First-principles data

| crystal | functional | remark | result |
|---|---|---|---|
| adsorbed Sb monomer at a type-B step (triangular microfacet) on Al(111) | transition-state theory on PBEsol with r²SCAN+rVV10's prefactor | the same calculation in r2SCAN+rVV10 missed its lab check on barriers | single-path hop rate of a step-attached adatom along the step foot at 25 °C 360 s⁻¹; single-path hop rate of a step-attached adatom along the step foot at 100 °C 29000 s⁻¹; single-path hop rate of a step-attached adatom along the step foot at 250 °C 4.5e+06 s⁻¹; single-path hop rate of a step-attached adatom along the step foot at 400 °C 7.2e+07 s⁻¹ |
| a single Mn adatom at a B step (with a triangular microfacet) of Pt(111) | transition-state theory on PBEsol | the same calculation in r2SCAN+rVV10 missed its lab check on barriers | single-path hop rate of a step-attached adatom along the step foot at 25 °C 4.1e+06 s⁻¹; single-path hop rate of a step-attached adatom along the step foot at 100 °C 5.9e+07 s⁻¹; single-path hop rate of a step-attached adatom along the step foot at 250 °C 1.2e+09 s⁻¹; single-path hop rate of a step-attached adatom along the step foot at 400 °C 6.5e+09 s⁻¹ |
| a single Ir adatom at an A step (with a square microfacet) of Pd(111) | transition-state theory on r²SCAN+rVV10 with PBEsol's prefactor | this method missed its lab check on barriers; the adatom is metastable, as it's lower once it enters or rearranges the surface; functionals disagree on its spin; the slab's magnetism may be an artefact | single-path hop rate of a step-attached adatom along the step foot at 25 °C 2.6 s⁻¹; single-path hop rate of a step-attached adatom along the step foot at 100 °C 710 s⁻¹; single-path hop rate of a step-attached adatom along the step foot at 250 °C 420000 s⁻¹; single-path hop rate of a step-attached adatom along the step foot at 400 °C 1.4e+07 s⁻¹ |
| a single Cu adatom at a close-packed step, with Co in every second site of its edge, of Cu(100) | transition-state theory on r²SCAN+rVV10 with PBEsol's prefactor | this method missed its lab check on barriers; the added element's arrangement is assumed | single-path hop rate of a step-attached adatom along the step foot at 25 °C 2.7e+06 s⁻¹; single-path hop rate of a step-attached adatom along the step foot at 100 °C 4.6e+07 s⁻¹; single-path hop rate of a step-attached adatom along the step foot at 400 °C 7e+09 s⁻¹ |
| a single Zn adatom at an A step (with a square microfacet) of Ni(111) | transition-state theory on RPBE | the same calculation in r2SCAN+rVV10 missed its lab check on barriers | single-path hop rate of a step-attached adatom along the step foot at 25 °C 1.8e+08 s⁻¹; single-path hop rate of a step-attached adatom along the step foot at 100 °C 1.3e+09 s⁻¹; single-path hop rate of a step-attached adatom along the step foot at 250 °C 1.2e+10 s⁻¹; single-path hop rate of a step-attached adatom along the step foot at 400 °C 4.2e+10 s⁻¹ |
| single Co adatom at a close-packed step on the Rh(100) surface | transition-state theory on RPBE with PBEsol's prefactor | the same calculation in r2SCAN+rVV10 missed its lab check on barriers | single-path hop rate of a step-attached adatom along the step foot at 25 °C 70 s⁻¹; single-path hop rate of a step-attached adatom along the step foot at 100 °C 11000 s⁻¹; single-path hop rate of a step-attached adatom along the step foot at 250 °C 3.8e+06 s⁻¹; single-path hop rate of a step-attached adatom along the step foot at 400 °C 9.6e+07 s⁻¹ |
| isolated Fe adatom at the A-type step (square microfacet) of Re(0001) | transition-state theory on RPBE with r²SCAN+rVV10's prefactor | the same calculation in r2SCAN+rVV10 missed its lab check on barriers | single-path hop rate of a step-attached adatom along the step foot at 25 °C 8.0 s⁻¹; single-path hop rate of a step-attached adatom along the step foot at 100 °C 1900 s⁻¹; single-path hop rate of a step-attached adatom along the step foot at 250 °C 910000 s⁻¹; single-path hop rate of a step-attached adatom along the step foot at 400 °C 2.8e+07 s⁻¹ |
| adsorbed Ir monomer at a type-B step (triangular microfacet) on Hf(0001) | transition-state theory on PBEsol | the same calculation in r2SCAN+rVV10 missed its lab check on barriers; the adatom is metastable, as it's lower once it enters or rearranges the surface | single-path hop rate of a step-attached adatom along the step foot at 25 °C 6.5e+08 s⁻¹; single-path hop rate of a step-attached adatom along the step foot at 100 °C 3.2e+09 s⁻¹; single-path hop rate of a step-attached adatom along the step foot at 250 °C 2e+10 s⁻¹; single-path hop rate of a step-attached adatom along the step foot at 400 °C 5.4e+10 s⁻¹ |